Relaxed structures from a DFT study of these cases:
- bis(ethylcyclopentadienyl)ruthenium adsorbed on a full inhibitor layer of aniline (bound by aniline → C6H6N* + H*; 2.7 per nm²) on bare amorphous Al2O3
- the reaction [C6H5N]H* + Ru(EtCp)2 → [C6H5N]Ru(EtCp)* + EtCpH (Ru(EtCp)2 = bis(ethylcyclopentadienyl)ruthenium) at a full inhibitor layer of aniline (bound by aniline → C6H6N* + H*; 2.7 per nm²) on bare amorphous Al2O3
- bis(ethylcyclopentadienyl)ruthenium adsorbed on a full inhibitor layer of aniline (bound by aniline → C6H6N* + H*; 2.7 per nm²), less one molecule per cell, on bare amorphous Al2O3
- the reaction [C6H5N]H* + Ru(EtCp)2 → [C6H5N]Ru(EtCp)* + EtCpH (Ru(EtCp)2 = bis(ethylcyclopentadienyl)ruthenium) at a full inhibitor layer of aniline (bound by aniline → C6H6N* + H*; 2.7 per nm²), less one molecule per cell, on bare amorphous Al2O3
- the reaction Ru(EtCp)2 → Ru(EtCp)* + EtCp* (Ru(EtCp)2 = bis(ethylcyclopentadienyl)ruthenium) at a full inhibitor layer of aniline (bound by aniline → C6H6N* + H*; 2.7 per nm²), less one molecule per cell, on bare amorphous Al2O3

They can include metastable forms and reference structures, such as a clean host or a free molecule. Learned potentials proposed many of the starting structures, and made any amorphous part.

A slab (Al36C32H45N3O57Ru), relaxed in r2SCAN+rVV10 with the first 52 atoms held:
174
Lattice="10.3634 0 0 -0.0736 10.699 0 0 0 30" pbc="T T F"
H 0.559 4.656 6
H 9.607 0.713 6.199
H 5.632 10.403 6.731
O 0.467 5.129 6.829
O 9.748 10.666 6.761
H 9.216 6.821 7.071
O 5.081 10.394 7.52
H 5.85 3.325 7.611
H 1.074 0.032 7.696
O 8.667 6.339 7.703
O 9.895 2.857 7.856
O 7.309 9.059 7.923
O 7.394 1.112 8.008
O 5.21 2.731 8.013
O 2.407 3.369 8.13
Al 9.449 4.684 8.081
Al 1.776 5.05 8.104
O 2.843 6.349 8.106
Al 8.641 10.293 8.097
O 1.708 0.529 8.281
Al 1.059 2.227 8.485
Al 5.694 1.061 8.626
O 7.882 4.029 8.639
O 9.609 8.793 8.656
Al 8.473 2.212 8.85
Al 5.698 9.097 8.78
Al 8.071 7.672 8.858
O 3.776 9.044 9.201
Al 3.864 3.176 9.336
O 0.419 4.942 9.326
O 9.387 0.712 9.424
Al 3.141 7.388 9.432
O 4.031 1.361 9.509
O 6.329 7.542 9.528
Al 2.936 10.63 9.5
O 5.972 10.427 9.972
Al 6.879 4.149 10.114
O 0.801 2.328 10.245
O 5.134 4.168 10.174
Al 10.305 8.272 10.16
O 1.593 7.613 10.329
O 9.011 7.104 10.36
O 7.605 2.534 10.503
O 2.728 4.054 10.619
Al 0.226 0.58 10.739
O 4.096 6.629 10.674
Al 0.954 4.024 10.781
O 1.936 10.629 10.955
O 7.274 5.504 11.122
Al 5.875 6.843 11.183
O 9.971 9.604 11.252
Al 4.009 4.947 11.604
Al 5.818 10.161 11.67
Al 8.932 6.036 11.771
O 10.211 4.704 11.933
Al 8.037 1.73 12.05
Al 1.798 7.193 12.068
O 9.771 1.361 12.177
O 6.247 8.428 12.157
O 7.085 0.379 12.453
O 0.065 7.363 12.54
O 2.443 5.64 12.648
O 5.21 5.938 12.626
O 4.324 10.526 12.622
O 4.526 3.478 12.733
Al 2.458 10.385 12.689
Al 9.997 9.068 12.936
O 2.594 8.478 12.968
O 2.209 1.477 13.342
O 7.576 2.773 13.508
O 8.617 5.623 13.545
O 0.825 10.201 13.552
Al 0.385 1.281 13.694
Al 10.119 4.673 13.719
Al 3.431 2.596 13.845
Al 6.943 8.611 13.781
Al 5.902 3.246 13.86
O 8.598 9.113 13.99
O 10.267 3.027 14.22
Al 5.209 6.144 14.318
Al 4.909 0.05 14.364
Al 2.483 5.371 14.398
O 4.934 1.823 14.567
O 6.579 7.167 14.726
Al 2.846 8.353 14.722
O 6.352 9.955 14.801
O 9.438 0.887 14.9
O 2.953 3.844 14.904
O 6.118 4.714 14.874
O 0.79 5.612 14.851
O 3.605 6.7 14.915
Al 8.656 2.524 14.983
Al 7.714 5.747 15.049
O 3.553 9.852 15.114
Al 8.052 10.472 15.321
O 1.304 8.073 15.691
O 8.56 4.23 15.804
H 6.407 1.681 15.961
O 8.863 6.845 16.034
N 7.399 1.576 16.153
Al 0.267 6.643 16.175
H 8.555 7.783 16.249
H 1.133 8.85 16.267
H 0.361 10.546 16.511
H 1.477 3.942 16.691
H 8.655 4.205 16.767
N 8.327 9.408 16.851
H 5.42 8.612 16.962
H 6.531 4.922 17.189
H 7.459 9.157 17.318
H 3.175 7.181 17.432
H 9.686 2.154 17.459
C 0.227 10.081 17.486
C 7.57 1.701 17.556
H 2.421 2.005 17.784
C 1.54 3.938 17.773
C 9.34 9.51 17.801
N 0.627 6.182 17.89
C 4.98 8.426 17.932
H 5.522 1.24 18.015
C 8.816 2.027 18.101
C 6.367 5.015 18.25
C 3.775 7.694 18.166
H 2.206 10.556 18.152
C 6.496 1.494 18.425
C 2.083 2.829 18.401
H 4.321 4.124 18.412
C 1.241 10.15 18.436
C 1.125 5.055 18.515
H 0.392 6.903 18.567
C 5.18 4.562 18.895
H 8.24 5.94 19.059
C 9.164 9.012 19.103
C 7.252 5.54 19.241
Ru 5.377 6.694 19.219
C 5.454 8.893 19.198
H 8.222 8.534 19.358
H 6.317 9.521 19.368
C 8.982 2.152 19.474
C 3.511 7.715 19.567
C 1.032 9.7 19.731
C 6.665 1.619 19.796
C 2.216 2.776 19.786
H 9.96 2.405 19.864
C 1.241 4.984 19.916
H 2.679 7.231 20.049
C 10.166 9.137 20.054
C 4.547 8.46 20.217
H 2.638 1.903 20.27
C 7.906 1.949 20.329
C 5.334 4.806 20.29
H 5.813 1.467 20.449
C 1.783 3.867 20.534
C 6.611 5.409 20.517
H 0.905 5.826 20.515
H 1.819 9.774 20.471
H 4.604 4.573 21.051
H 9.984 8.779 21.061
H 9.063 6.578 21.216
H 8.032 2.049 21.4
H 7.776 7.754 21.488
H 1.861 3.849 21.616
C 4.615 8.808 21.671
H 4.27 9.842 21.805
C 7.191 5.707 21.863
C 8.219 6.828 21.862
H 5.66 8.798 21.995
H 7.659 4.79 22.245
H 2.719 7.977 22.33
H 4.066 6.842 22.392
H 6.377 5.945 22.554
C 3.785 7.885 22.555
H 8.607 7.01 22.866
H 3.922 8.121 23.611

A slab (Al36C32H45N3O57Ru), relaxed in r2SCAN+rVV10 with the first 52 atoms held:
174
Lattice="10.3634 0 0 -0.0736 10.699 0 0 0 30" pbc="T T F"
H 0.559 4.656 6
H 9.607 0.713 6.199
H 5.632 10.403 6.731
O 0.467 5.129 6.829
O 9.748 10.666 6.761
H 9.216 6.821 7.071
O 5.081 10.394 7.52
H 5.85 3.325 7.611
H 1.074 0.032 7.696
O 8.667 6.339 7.703
O 9.895 2.857 7.856
O 7.309 9.059 7.923
O 7.394 1.112 8.008
O 5.21 2.731 8.013
O 2.407 3.369 8.13
Al 9.449 4.684 8.081
Al 1.776 5.05 8.104
O 2.843 6.349 8.106
Al 8.641 10.293 8.097
O 1.708 0.529 8.281
Al 1.059 2.227 8.485
Al 5.694 1.061 8.626
O 7.882 4.029 8.639
O 9.609 8.793 8.656
Al 8.473 2.212 8.85
Al 5.698 9.097 8.78
Al 8.071 7.672 8.858
O 3.776 9.044 9.201
Al 3.864 3.176 9.336
O 0.419 4.942 9.326
O 9.387 0.712 9.424
Al 3.141 7.388 9.432
O 4.031 1.361 9.509
O 6.329 7.542 9.528
Al 2.936 10.63 9.5
O 5.972 10.427 9.972
Al 6.879 4.149 10.114
O 0.801 2.328 10.245
O 5.134 4.168 10.174
Al 10.305 8.272 10.16
O 1.593 7.613 10.329
O 9.011 7.104 10.36
O 7.605 2.534 10.503
O 2.728 4.054 10.619
Al 0.226 0.58 10.739
O 4.096 6.629 10.674
Al 0.954 4.024 10.781
O 1.936 10.629 10.955
O 7.274 5.504 11.122
Al 5.875 6.843 11.183
O 9.971 9.604 11.252
Al 4.009 4.947 11.604
Al 5.813 10.162 11.671
Al 8.932 6.034 11.774
O 10.219 4.71 11.934
Al 8.037 1.73 12.051
Al 1.8 7.196 12.071
O 9.771 1.361 12.179
O 6.243 8.43 12.156
O 7.082 0.379 12.448
O 0.067 7.365 12.545
O 5.211 5.936 12.619
O 4.318 10.526 12.629
O 4.522 3.476 12.731
O 2.448 5.643 12.652
Al 2.453 10.388 12.689
Al 9.996 9.071 12.937
O 2.595 8.479 12.978
O 2.205 1.479 13.346
O 7.574 2.77 13.507
O 8.625 5.612 13.55
O 0.823 10.203 13.558
Al 0.379 1.285 13.699
Al 10.137 4.682 13.719
Al 3.431 2.596 13.845
Al 6.945 8.617 13.777
Al 5.901 3.244 13.856
O 8.598 9.125 13.987
O 10.263 3.035 14.222
Al 5.222 6.142 14.307
Al 4.907 0.051 14.369
Al 2.499 5.373 14.401
O 4.932 1.822 14.568
O 6.594 7.164 14.71
Al 2.864 8.349 14.73
O 6.352 9.962 14.795
O 9.429 0.897 14.905
O 2.963 3.844 14.91
O 6.119 4.71 14.861
O 0.809 5.612 14.86
O 3.623 6.696 14.921
Al 8.652 2.539 14.987
Al 7.724 5.735 15.059
O 3.571 9.842 15.142
Al 8.042 10.482 15.318
O 1.335 8.072 15.717
O 8.555 4.233 15.826
H 6.4 1.712 15.986
O 8.903 6.873 15.997
N 7.394 1.601 16.165
Al 0.291 6.638 16.189
H 8.585 7.806 16.218
H 1.133 8.862 16.262
H 0.326 10.505 16.524
H 1.729 4.021 16.779
H 8.512 4.193 16.793
N 8.277 9.413 16.849
H 6.563 6.393 16.877
H 7.395 9.159 17.289
H 9.708 2.171 17.42
C 0.161 10.088 17.516
C 7.59 1.733 17.563
H 4.535 4.735 17.558
H 3.057 7.907 17.746
C 6.462 5.866 17.813
H 5.226 9.513 17.831
C 9.256 9.558 17.827
H 2.75 2.164 17.942
C 1.709 4.018 17.863
N 0.619 6.188 17.916
H 5.54 1.334 18.071
C 8.853 2.041 18.081
C 5.342 5.065 18.196
H 2.113 10.611 18.218
C 6.533 1.544 18.458
C 2.294 2.954 18.531
C 1.144 10.209 18.491
C 1.14 5.088 18.572
H 0.296 6.886 18.581
C 3.644 8.146 18.619
C 4.799 8.983 18.671
C 7.294 6.069 18.958
H 8.228 6.609 18.968
C 9.022 9.171 19.157
Ru 5.315 6.946 19.285
H 8.043 8.783 19.423
C 9.061 2.126 19.452
C 5.481 4.793 19.59
C 6.743 1.631 19.826
H 10.055 2.35 19.819
C 0.898 9.821 19.801
C 2.314 2.896 19.923
C 3.386 7.668 19.938
C 1.133 5.004 19.976
C 5.257 9.009 20.027
C 6.683 5.407 20.069
C 10.007 9.311 20.123
H 4.784 4.216 20.18
H 2.588 6.997 20.213
C 8.009 1.91 20.332
H 2.77 2.058 20.436
H 6.103 9.57 20.397
H 5.907 1.482 20.5
H 0.671 5.804 20.549
C 1.719 3.933 20.636
H 1.67 9.911 20.554
C 4.381 8.199 20.821
H 9.786 9.021 21.145
H 8.981 6.581 21.212
H 8.172 1.961 21.402
H 7.834 4.402 21.533
C 7.235 5.318 21.456
H 1.705 3.909 21.72
H 7.536 7.445 21.728
C 8.095 6.514 21.846
H 6.405 5.204 22.16
H 4.079 5.874 22.256
C 4.437 8.008 22.304
H 2.636 6.826 22.59
H 5.483 7.979 22.623
C 3.709 6.757 22.782
H 3.998 8.889 22.792
H 8.432 6.436 22.881
H 3.847 6.609 23.854

A slab (Al36C32H45N3O57Ru), relaxed in r2SCAN+rVV10 with the first 52 atoms held:
174
Lattice="10.3634 0 0 -0.0736 10.699 0 0 0 30" pbc="T T F"
H 0.559 4.656 6
H 9.607 0.713 6.199
H 5.632 10.403 6.731
O 0.467 5.129 6.829
O 9.748 10.666 6.761
H 9.216 6.821 7.071
O 5.081 10.394 7.52
H 5.85 3.325 7.611
H 1.074 0.032 7.696
O 8.667 6.339 7.703
O 9.895 2.857 7.856
O 7.309 9.059 7.923
O 7.394 1.112 8.008
O 5.21 2.731 8.013
O 2.407 3.369 8.13
Al 9.449 4.684 8.081
Al 1.776 5.05 8.104
O 2.843 6.349 8.106
Al 8.641 10.293 8.097
O 1.708 0.529 8.281
Al 1.059 2.227 8.485
Al 5.694 1.061 8.626
O 7.882 4.029 8.639
O 9.609 8.793 8.656
Al 8.473 2.212 8.85
Al 5.698 9.097 8.78
Al 8.071 7.672 8.858
O 3.776 9.044 9.201
Al 3.864 3.176 9.336
O 0.419 4.942 9.326
O 9.387 0.712 9.424
Al 3.141 7.388 9.432
O 4.031 1.361 9.509
O 6.329 7.542 9.528
Al 2.936 10.63 9.5
O 5.972 10.427 9.972
Al 6.879 4.149 10.114
O 0.801 2.328 10.245
O 5.134 4.168 10.174
Al 10.305 8.272 10.16
O 1.593 7.613 10.329
O 9.011 7.104 10.36
O 7.605 2.534 10.503
O 2.728 4.054 10.619
Al 0.226 0.58 10.739
O 4.096 6.629 10.674
Al 0.954 4.024 10.781
O 1.936 10.629 10.955
O 7.274 5.504 11.122
Al 5.875 6.843 11.183
O 9.971 9.604 11.252
Al 4.009 4.947 11.604
Al 5.819 10.161 11.67
Al 8.932 6.036 11.772
O 10.211 4.705 11.933
Al 8.037 1.73 12.05
Al 1.797 7.193 12.067
O 9.77 1.362 12.178
O 6.247 8.428 12.156
O 7.085 0.379 12.453
O 0.064 7.362 12.541
O 2.444 5.64 12.646
O 5.211 5.938 12.626
O 4.324 10.529 12.618
O 4.526 3.478 12.732
Al 2.458 10.386 12.691
Al 9.997 9.069 12.937
O 2.593 8.478 12.967
O 2.206 1.479 13.342
O 7.574 2.773 13.508
O 8.617 5.619 13.548
O 0.823 10.202 13.553
Al 0.383 1.281 13.696
Al 10.121 4.673 13.718
Al 3.431 2.596 13.843
Al 6.943 8.612 13.78
Al 5.9 3.247 13.86
O 8.598 9.114 13.99
O 10.263 3.028 14.223
Al 5.21 6.145 14.318
Al 4.91 0.054 14.36
Al 2.486 5.372 14.396
O 4.934 1.825 14.567
O 6.581 7.167 14.724
Al 2.846 8.354 14.722
O 0.793 5.61 14.849
O 6.351 9.956 14.8
O 9.435 0.888 14.902
O 2.954 3.844 14.902
O 6.116 4.714 14.877
O 3.607 6.701 14.913
Al 8.653 2.527 14.984
Al 7.714 5.745 15.053
O 3.548 9.859 15.104
Al 8.051 10.472 15.323
O 1.307 8.073 15.69
O 8.55 4.23 15.814
H 6.406 1.685 15.98
O 8.87 6.847 16.028
N 7.401 1.579 16.159
Al 0.273 6.642 16.172
H 8.563 7.786 16.242
H 1.138 8.846 16.272
H 0.359 10.529 16.519
H 1.56 3.95 16.727
H 8.617 4.197 16.779
H 5.32 8.48 16.773
N 8.322 9.404 16.852
H 6.331 4.722 17.245
H 7.454 9.132 17.305
H 9.712 2.153 17.424
H 3.174 6.985 17.499
C 0.22 10.068 17.495
C 7.595 1.71 17.559
C 1.611 3.964 17.81
C 4.936 8.352 17.775
C 9.327 9.508 17.809
H 2.525 2.045 17.864
N 0.636 6.188 17.888
H 5.551 1.277 18.053
C 8.853 2.031 18.081
C 3.789 7.586 18.148
H 2.203 10.529 18.16
C 6.375 4.971 18.296
C 6.535 1.518 18.446
C 1.236 10.129 18.445
C 2.164 2.875 18.463
C 1.158 5.081 18.531
H 8.327 6.054 18.579
H 0.393 6.913 18.557
H 4.453 4.078 19.014
C 7.408 5.666 18.999
C 5.453 8.958 18.961
H 6.284 9.644 19.026
C 9.139 9.029 19.118
C 5.367 4.608 19.236
Ru 5.509 6.768 19.177
H 8.185 8.58 19.38
C 9.045 2.151 19.451
C 3.608 7.72 19.557
C 1.023 9.679 19.74
C 6.731 1.633 19.815
H 10.031 2.398 19.824
C 2.276 2.844 19.851
C 1.264 5.038 19.933
H 2.832 7.239 20.13
C 4.638 8.573 20.07
C 10.146 9.139 20.066
C 7.984 1.949 20.326
H 2.706 1.986 20.353
C 7.039 5.739 20.38
H 5.89 1.486 20.484
C 5.778 5.077 20.517
H 0.9 5.882 20.513
H 1.811 9.742 20.479
C 1.817 3.94 20.577
H 8.603 6.981 21.084
H 9.959 8.795 21.078
H 8.132 2.045 21.394
H 5.229 4.949 21.439
H 9.241 4.581 21.542
C 7.88 6.271 21.494
C 4.794 9.065 21.474
H 4.3 10.044 21.562
H 1.883 3.941 21.659
H 5.856 9.249 21.664
C 8.62 5.154 22.234
H 7.254 6.829 22.198
H 3.15 7.985 22.396
H 4.696 7.142 22.455
C 4.225 8.124 22.527
H 7.912 4.464 22.696
H 9.262 5.559 23.019
H 4.388 8.516 23.532

A slab (Al36C18H27N3O57), relaxed in r2SCAN+rVV10 with the first 52 atoms held:
141
Lattice="10.3634 0 0 -0.0736 10.699 0 0 0 30" pbc="T T F"
H 0.559 4.656 6
H 9.607 0.713 6.199
H 5.632 10.403 6.731
O 0.467 5.129 6.829
O 9.748 10.666 6.761
H 9.216 6.821 7.071
O 5.081 10.394 7.52
H 5.85 3.325 7.611
H 1.074 0.032 7.696
O 8.667 6.339 7.703
O 9.895 2.857 7.856
O 7.309 9.059 7.923
O 7.394 1.112 8.008
O 5.21 2.731 8.013
O 2.407 3.369 8.13
Al 9.449 4.684 8.081
Al 1.776 5.05 8.104
O 2.843 6.349 8.106
Al 8.641 10.293 8.097
O 1.708 0.529 8.281
Al 1.059 2.227 8.485
Al 5.694 1.061 8.626
O 7.882 4.029 8.639
O 9.609 8.793 8.656
Al 8.473 2.212 8.85
Al 5.698 9.097 8.78
Al 8.071 7.672 8.858
O 3.776 9.044 9.201
Al 3.864 3.176 9.336
O 0.419 4.942 9.326
O 9.387 0.712 9.424
Al 3.141 7.388 9.432
O 4.031 1.361 9.509
O 6.329 7.542 9.528
Al 2.936 10.63 9.5
O 5.972 10.427 9.972
Al 6.879 4.149 10.114
O 0.801 2.328 10.245
O 5.134 4.168 10.174
Al 10.305 8.272 10.16
O 1.593 7.613 10.329
O 9.011 7.104 10.36
O 7.605 2.534 10.503
O 2.728 4.054 10.619
Al 0.226 0.58 10.739
O 4.096 6.629 10.674
Al 0.954 4.024 10.781
O 1.936 10.629 10.955
O 7.274 5.504 11.122
Al 5.875 6.843 11.183
O 9.971 9.604 11.252
Al 4.009 4.947 11.604
Al 5.818 10.16 11.673
Al 8.931 6.037 11.77
O 10.206 4.7 11.932
Al 8.037 1.731 12.049
Al 1.795 7.195 12.069
O 9.771 1.359 12.179
O 6.249 8.426 12.161
O 7.085 0.381 12.449
O 0.061 7.364 12.537
O 2.446 5.643 12.639
O 5.212 5.936 12.626
O 4.32 10.517 12.63
O 4.541 3.468 12.72
Al 2.453 10.377 12.689
Al 9.99 9.067 12.937
O 2.588 8.473 12.983
O 2.209 1.466 13.339
O 7.579 2.775 13.509
O 8.611 5.627 13.539
O 0.82 10.195 13.557
Al 0.384 1.276 13.696
Al 10.108 4.668 13.717
Al 3.438 2.587 13.822
Al 6.939 8.609 13.79
Al 5.902 3.241 13.865
O 8.596 9.111 13.998
O 10.27 3.022 14.22
Al 5.208 6.135 14.318
Al 4.902 0.043 14.374
Al 2.482 5.368 14.388
O 4.933 1.817 14.565
O 6.573 7.164 14.735
Al 2.847 8.339 14.738
O 0.788 5.61 14.831
O 6.352 9.963 14.797
O 9.435 0.888 14.905
O 2.961 3.839 14.869
O 6.121 4.71 14.882
O 3.607 6.688 14.918
Al 8.656 2.527 14.982
Al 7.711 5.741 15.047
O 3.561 9.833 15.141
Al 8.043 10.483 15.324
O 1.325 8.038 15.735
O 8.567 4.241 15.794
H 6.406 1.71 16.009
O 8.862 6.852 16.03
N 7.403 1.594 16.166
Al 0.266 6.606 16.181
H 8.548 7.787 16.221
H 1.134 8.813 16.306
H 1.353 3.784 16.565
H 0.323 10.537 16.591
H 8.836 4.27 16.723
N 8.274 9.427 16.863
H 9.781 2.051 17.328
H 7.386 9.207 17.304
H 2.673 1.973 17.493
C 0.184 10.008 17.532
C 7.644 1.791 17.551
C 1.633 3.826 17.61
C 9.283 9.453 17.816
N 0.531 5.976 17.854
C 8.939 2.044 18.016
H 5.583 1.588 18.131
C 2.383 2.79 18.145
H 2.172 10.403 18.213
C 1.267 4.93 18.394
C 6.598 1.758 18.479
C 1.212 9.97 18.47
H 0.233 6.617 18.583
C 9.097 8.89 19.091
H 8.126 8.475 19.345
C 9.188 2.251 19.367
C 2.761 2.796 19.483
H 10.204 2.447 19.69
C 1.65 4.927 19.745
C 1.015 9.394 19.718
C 6.85 1.964 19.828
H 3.337 1.978 19.901
C 10.124 8.871 20.022
C 8.143 2.209 20.281
C 2.38 3.874 20.278
H 1.374 5.77 20.372
H 1.816 9.367 20.445
H 6.025 1.945 20.53
H 9.941 8.437 20.999
H 8.332 2.372 21.335
H 2.663 3.904 21.324

A slab (Al36C18H27N3O57), relaxed in r2SCAN+rVV10 with the first 52 atoms held:
141
Lattice="10.3634 0 0 -0.0736 10.699 0 0 0 30" pbc="T T F"
H 0.559 4.656 6
H 9.607 0.713 6.199
H 5.632 10.403 6.731
O 0.467 5.129 6.829
O 9.748 10.666 6.761
H 9.216 6.821 7.071
O 5.081 10.394 7.52
H 5.85 3.325 7.611
H 1.074 0.032 7.696
O 8.667 6.339 7.703
O 9.895 2.857 7.856
O 7.309 9.059 7.923
O 7.394 1.112 8.008
O 5.21 2.731 8.013
O 2.407 3.369 8.13
Al 9.449 4.684 8.081
Al 1.776 5.05 8.104
O 2.843 6.349 8.106
Al 8.641 10.293 8.097
O 1.708 0.529 8.281
Al 1.059 2.227 8.485
Al 5.694 1.061 8.626
O 7.882 4.029 8.639
O 9.609 8.793 8.656
Al 8.473 2.212 8.85
Al 5.698 9.097 8.78
Al 8.071 7.672 8.858
O 3.776 9.044 9.201
Al 3.864 3.176 9.336
O 0.419 4.942 9.326
O 9.387 0.712 9.424
Al 3.141 7.388 9.432
O 4.031 1.361 9.509
O 6.329 7.542 9.528
Al 2.936 10.63 9.5
O 5.972 10.427 9.972
Al 6.879 4.149 10.114
O 0.801 2.328 10.245
O 5.134 4.168 10.174
Al 10.305 8.272 10.16
O 1.593 7.613 10.329
O 9.011 7.104 10.36
O 7.605 2.534 10.503
O 2.728 4.054 10.619
Al 0.226 0.58 10.739
O 4.096 6.629 10.674
Al 0.954 4.024 10.781
O 1.936 10.629 10.955
O 7.274 5.504 11.122
Al 5.875 6.843 11.183
O 9.971 9.604 11.252
Al 4.009 4.947 11.604
Al 5.818 10.16 11.673
Al 8.931 6.036 11.769
O 10.207 4.701 11.931
Al 8.037 1.73 12.048
Al 1.796 7.195 12.069
O 9.771 1.359 12.18
O 6.25 8.426 12.162
O 7.086 0.38 12.45
O 0.063 7.364 12.538
O 2.447 5.643 12.64
O 5.212 5.936 12.626
O 4.321 10.517 12.63
O 4.539 3.47 12.722
Al 2.454 10.378 12.688
Al 9.991 9.067 12.937
O 2.59 8.474 12.981
O 2.209 1.467 13.339
O 7.578 2.776 13.506
O 8.613 5.626 13.54
O 0.821 10.196 13.557
Al 0.385 1.276 13.696
Al 10.111 4.669 13.716
Al 3.437 2.588 13.824
Al 6.941 8.609 13.79
Al 5.902 3.242 13.864
O 8.598 9.111 14.001
O 10.269 3.023 14.219
Al 5.209 6.137 14.318
Al 4.903 0.044 14.373
Al 2.484 5.368 14.389
O 4.933 1.817 14.564
O 6.577 7.164 14.736
Al 2.847 8.341 14.736
O 0.79 5.61 14.833
O 6.354 9.963 14.799
O 9.438 0.889 14.908
O 2.96 3.839 14.873
O 6.121 4.71 14.882
O 3.608 6.69 14.919
Al 8.656 2.527 14.978
Al 7.712 5.738 15.046
O 3.562 9.834 15.14
Al 8.044 10.484 15.325
O 1.32 8.045 15.727
O 8.566 4.237 15.796
H 6.403 1.71 15.994
O 8.865 6.844 16.035
N 7.398 1.595 16.161
Al 0.271 6.609 16.182
H 8.549 7.778 16.217
H 1.13 8.821 16.296
H 1.351 3.794 16.571
H 0.323 10.541 16.612
H 8.804 4.252 16.733
N 8.272 9.433 16.866
H 9.769 2.03 17.346
H 7.383 9.204 17.3
C 7.625 1.808 17.545
H 2.625 1.954 17.507
C 0.179 10.005 17.548
C 1.62 3.828 17.619
C 9.276 9.449 17.823
N 0.57 6.005 17.858
C 8.918 2.048 18.023
H 5.554 1.653 18.1
C 2.344 2.777 18.158
H 2.164 10.395 18.243
C 1.27 4.938 18.402
C 6.567 1.811 18.459
C 1.202 9.96 18.491
H 0.295 6.661 18.582
C 9.085 8.874 19.092
H 8.114 8.455 19.338
C 9.152 2.277 19.374
C 2.712 2.772 19.5
H 10.167 2.463 19.707
C 0.999 9.376 19.734
C 6.804 2.036 19.808
C 1.639 4.924 19.757
H 3.27 1.945 19.92
C 10.107 8.848 20.028
C 8.094 2.268 20.274
C 2.344 3.856 20.293
H 1.374 5.77 20.383
H 5.968 2.043 20.498
H 1.796 9.345 20.466
H 9.92 8.405 21
H 8.271 2.448 21.327
H 2.617 3.877 21.343
